Simulation summary

Within HSE, Rh3Sb (space group I4/mmm) is found to have a volume of 14.9 Å³ per atom.
Within r²SCAN, RuCu8 (space group I4/mmm) (at 12 GPa) is found to have a volume of 11.1 Å³ per atom.